{"compound": "Sr2AsBr", "space_group": "R-3m", "method": "PBE0", "calculated direct gap Eg,dir [eV]": 2.711}
{"compound": "InGaP2", "space_group": "Cmmm, No. 65", "system": "at 3 GPa", "method": "B1WC", "calculated direct gap Eg,dir [eV]": 1.933, "observed": "Ga0.5In0.5P (alloy, F-43m) at ambient pressure: band gap 1.9 eV (298 K, direct, disordered, lattice-matched to GaAs, spectroscopic ellipsometry)"}
{"compound": "CsRb2MgBr5", "space_group": "Immm, No. 71", "system": "+1.5% biaxial strain in the (100) plane, other dimensions held", "method": "mBEEF", "calculated direct gap Eg,dir [eV]": 4.598}
{"compound": "K2NiF4-type Rb2MgF4", "space_group": "I4/mmm, No. 139", "system": "+3% uniaxial strain along [100]", "method": "DD-PBE0", "remark": "doubtful: the differences between the cells may be largely numerical noise or rounding", "calculated direct gap Eg,dir [eV]": 12.04}
{"compound": "MgZn4S5", "space_group": "I-4, No. 82", "method": "DFT-HSE06", "calculated direct gap Eg,dir [eV]": 3.589}
{"compound": "Sn2GeSe6", "space_group": "R-3, No. 148", "method": "CAM-B3LYP", "calculated direct gap Eg,dir [eV]": 3.617}
{"compound": "CsZnTlF4", "space_group": "I4mm", "system": "+1% uniaxial strain along [001]", "method": "DFT-HSE06", "calculated direct gap Eg,dir [eV]": 5.689}
{"compound": "BeCdGe2P4", "space_group": "I-4, No. 82", "method": "DFT-r2SCAN", "calculated direct gap Eg,dir [eV]": 1.527}